First-principles data

Crystal & Space group & Case & Theory & Result \\
\hline
tetragonal caesium perrhenate(0 0 1) & I4₁/amd & 14.7 Å film & HSE06@PBE & theoretical minimum direct energy gap 5.889 eV \\
Ruddlesden-Popper Ba2SnO4 & I4/mmm & (001) surface, 6.6 Å film & PBEsol & VBM depth below vacuum 3.7 eV \\